DFT results

Li2PbSnS2Se2 (P2, No. 3) | PET-OMat-S (machine-learned potential) (remark: doubtful: it relaxed to a cell whose proportions differ from the given one's by over 8%) | average volume per atom 24.7 Å3/atom
ScPt2In(110) slab (P4/mmm, No. 123), t_film = 21.9 Å | HSE06 hybrid DFT | mean density of states in a window of roughly ±0.2 eV centred on EF 0.289 states/eV per atom